With PBE+D3(BJ), we obtain for a sheet of In4Te2SeS (space group Cm) (1 layer) (remark: doubtful) an EA of 4.2 eV.
With GGA-PBEsol, we obtain for an isolated sheet of BiSb3Se2Te2S2 an EA of 4.6 eV.